- LiBO2 in Cc, monoclinic: DD-RSH-CAM calculated difference between the lowest direct and fundamental band gaps (E_dir − E_g) in DD-RSH-CAM 0.19 eV